Rb3AlH6 (Fm-3m) by r2SCAN → volume per atom 17.1 Å^3/atom